Simulation summary

N dangling bond (backed by two Si) near the interface of Si3N4 on the polar faces of GaN, 2.4 Å into the amorphous Si3N4 from interface 2, the N face, (000-1), of GaN against Si3N4, total charge 0, reaction: N-H + H′2 → N-H′ + HH′ by RPBE (remark: one path at one site in one model; an end point may not be fully relaxed; not checked against measurements) → final-state energy relative to the isolated neutral passivated site and gas-phase H2 0.83 eV